formula, symmetry, system, theory, result
Ba2MgTi3O9, P4/mmm, -, r2SCAN+rVV10, "density-of-states mass of the electrons 1.55 mₑ; density-of-states mass of the holes 7.82 mₑ; electrons' least distance to the next band, among the states near their edge 0.00 eV; electron mass in the lightest direction 0.51 mₑ; electron mass in the heaviest direction 2.39 mₑ; distance from the electrons' edge to the other spin's 0.00 eV"
ordered In0.5Ga0.5Te, P63mc, -, r2SCAN, formation energy -0.44 eV/atom
NdNi2Si2, I4/mmm, "neutral Ni vacancy, Ni-rich", r2SCAN, formation energy 1.67 eV
MgSbS2Cl, C2/m, -, HSE06, calculated least direct gap 2.85 eV
Cs2Pd3Se4, Fmmm, "neutral Pd vacancy, Pd-rich", r2SCAN+rVV10, formation energy 2.20 eV
Cd3TeS2, Fdd2, Al in an interstitial position (Al_i), the study of a defect in DD-RSH-CAM (with r2SCAN+rVV10's lattice and size correction), "defect's deepest level by DD-RSH-CAM, from the nearer band edge 0.47 eV"
CuLa2CsSe4, Cmcm, -, "the study of doping limits (r2SCAN+rVV10, against HSE06's band edges)", n-type doping limit below the conduction-band bottom 0.17 eV; p-type doping limit above the valence-band top -0.02 eV; lower doping limit -0.02 eV
langasite-type ZrGa5La3O14, -, -, HSE06, calculated band gap 5.60 eV